Simulation summary

A Sn–C defect pair (Sn_Hf–C_O) in monoclinic hafnium oxide (on the O site with 4 Hf neighbours at a mean 2.20 Å, net spin 1 μB at charge -1 and 0 μB at charge -2) was studied in DFT-r2SCAN (remark: one charge is never the lowest (negative U)), where its ΔQ in the one-dimensional configuration coordinate diagram (-1/-2) equals 2.38 amu^½ Å and its ΔR_max between charge states -1 and -2 equals 0.10 Å.